1T-chromium ditelluride (P-3m1, no. 164) by rVV10 → longitudinal acoustic velocity (v_L) 3.11 km s⁻¹, transverse speed of sound 1.61 km s⁻¹, Debye temperature θ_D 176 K